Calculated properties

TlAlCl2F4 (C2/m), on the lattice of TlGaCl2F4; CAM-B3LYP; calculated minimum direct band gap 6.130 eV
Au2Ga2Te3Se (#5), -1.2% (001) biaxial strain; DFT-r2SCAN; cell volume per atom 28.3 Å³ per atom
Cd2AsBr (#122); DFT-PBEsol; elastic constant C13 31.08 GPa; elastic constant C33 51.34 GPa; elastic constant C44 13.47 GPa; Poisson's ratio (Hill) 0.376
MgScIrPt (#216); DFT-PBEsol; E_form -0.85 eV per atom
Hf5Pd3 (#123); PBEsol+SOC; near-Fermi-level density of states (DOS, window half-width ≈ 0.2 eV) 0.806 states/eV per atom
BeZnS2 (#160), -1.6% (0001) biaxial strain; DFT-r2SCAN; cell length a 3.572 Å; length of lattice vector c 18.01 Å; calculated density 3.466 g/cm^3; nearest-neighbor distance averaged over all atoms 2.153 Å; d_min(Zn–first shell) 2.267 Å; d_max from Zn to its first coordination shell 2.309 Å
SrNiAgSi2 (#22); DFT-r2SCAN; near-Fermi-level density of states (DOS, window half-width ≈ 0.4 eV) 0.529 states/eV per atom; highest phonon frequency at q = 0 for the cell used in the calculation 330.4 cm⁻¹
NaBaSF (#129); DFT-r2SCAN; total (electronic + ionic) dielectric constant 10.8
RbZnP (P4/nmm); DFT-PBEsol (remark: doubtful: the k-mesh, or the interpolation on it, may be too coarse); lowest zone-center optical phonon frequency (negative if imaginary) 44.16 cm⁻¹
Si6C3Sn2Ge (Fmm2); PET-MAD-S 1.6 (machine-learned potential); E_form 0.40 eV per atom
TaCoNiCu (Pmmm); PET-OMat-S (machine-learned potential) (remark: without LO-TO splitting); maximum zone-center phonon frequency (no LO-TO splitting) 239 cm⁻¹
TaAlPt3 (#63); DFT-r2SCAN; calculated density 16.77 g/cm^3; nearest-neighbor distance averaged over all atoms 2.636 Å; cell length a 4.702 Å; lattice parameter b 14.24 Å; length of lattice vector c 4.694 Å; mean radius of the first coordination shell around the platinum site 2.887 Å
PbO (lead monoxide) (#194); DFT-PBEsol (remark: without LO-TO splitting); maximum zone-center phonon frequency (no LO-TO splitting) 369 cm⁻¹
ordered Al0.5Ga0.5N (#31); DFT-r2SCAN; GH 122.2 GPa; Hill-averaged Young's modulus 305.7 GPa; Poisson's ratio (Hill) 0.251; empirically estimated Vickers hardness 18.45 GPa; longitudinal acoustic velocity (polycrystalline average) 8.794 km/s
LiPtH (#123); r²SCAN+SOC; E_form -0.40 eV per atom
HfSiC2 (P3m1), -1% uniaxial strain along [0001]; PBEsol on HSE06 bands+SOC (remark: doubtful); 300 K electron mobility averaged over x, y and z 618.2 cm²/(V s); μn (⊥ stress, avg., 300 K) 858.6 cm²/(V s)
Tl2Au4SbBi (Fmmm); DFT-HSE06 (remark: doubtful: it includes the strain energy of another functional's geometry); E_form 0.03 eV per atom
In2PSb (P3m1); DFT-HSE06; calculated band gap Eg 0.00 eV
IrSbP (#14), -3% (001) biaxial strain; DD-RSH-CAM+SOC; calculated band gap Eg 0.97 eV
Bi2TeO6 (Ccce); DFT-r2SCAN; calculated density 8.208 g/cm^3; nearest-neighbor distance averaged over all atoms 2.049 Å; cell length a 5.657 Å; lattice parameter b 16.18 Å; length of lattice vector c 5.673 Å; average of the 4 shortest interatomic distances from the Te site 1.837 Å
BaHfP2O8 (P-3m1); DFT-PBEsol; GH 43.79 GPa; Hill-averaged Young's modulus 109.4 GPa; elastic constant C11 173.6 GPa; elastic constant C12 78.92 GPa; elastic constant C13 31.66 GPa
Cd3MgSe2Te2 (#156); DFT-r2SCAN; calculated density 5.087 g/cm^3; nearest-neighbor distance averaged over all atoms 2.708 Å; cell length a 4.472 Å; length of lattice vector c 14.60 Å; average of the 4 shortest interatomic distances from the Mg site 2.771 Å
AuMnS2 (#166); DFT (LDA); cell volume per atom 16.0 Å³ per atom
Zr2WTi3 (#166); PET-OMat-S (machine-learned potential); elastic constant C44 18.24 GPa; Poisson's ratio (Hill) 0.397; longitudinal acoustic velocity (polycrystalline average) 4.401 km/s; vt (polycrystal) 1.822 km/s; Debye temperature ΘD from the average sound velocity 230.4 K